First-principles data

crystal, system, functional, remark, energetically favored charge state with the Fermi level at the top of the valence band of amorphous HfO₂ [e], equilibrium charge state at EF = EC in a-HfO₂ [e]
interstitial O near the a-HfO₂/a-SiO₂ interface, "3.4 Å into the amorphous HfO2 from interface 2, bonded to 2 O at charge +2, bonded to 4 Hf at charge -2", HISS, one site in one model; shallow levels aren't counted; includes a wider rearrangement of the stack; the defect moves or rebonds away from this site; its depth differs with its charge, 2, -2
interstitial O near the a-HfO₂/a-Al₂O₃ interface, "1.9 Å into the amorphous Al2O3 from interface 1, bonded to 1 Al + 2 Hf at charge +2, bonded to 2 Al + 1 Hf at charge -2", r2SCAN, one site in one model; shallow levels aren't counted; the defect moves or rebonds away from this site; its depth differs with its charge, 2, -2